At the r2SCAN level, orthorhombic Ru-Rh compound Ru5Rh7 (space group #65) shows a 400–700 nm absorption cross section per volume of a sphere in water in the small-particle limit of 5.7 μm²/μm³ and a 700–1350 nm absorption cross section per volume of a sphere in water in the small-particle limit of 1.5 μm²/μm³.
At the r2SCAN level, tetragonal Sr-Pt-Ga-Al compound Sr2Pt3GaAl4 (space group #115) shows a 400–700 nm absorption cross section per volume of a sphere in water in the small-particle limit of 27 μm²/μm³ and a 700–1350 nm absorption cross section per volume of a sphere in water in the small-particle limit of 4.8 μm²/μm³.
According to r2SCAN, tetragonal Zr-Pd-Al compound Zr3Pd12Al (space group #123) has a 400–700 nm absorption cross section per volume of a sphere in water in the small-particle limit of 8.8 μm²/μm³ and a 700–1350 nm absorption cross section per volume of a sphere in water in the small-particle limit of 2.0 μm²/μm³.
At the r2SCAN level, rhombohedral La-In-Ga compound La4InGa2 (space group #166) shows a 400–700 nm absorption cross section per volume of a sphere in water in the small-particle limit of 16 μm²/μm³ and a 700–1350 nm absorption cross section per volume of a sphere in water in the small-particle limit of 5.0 μm²/μm³.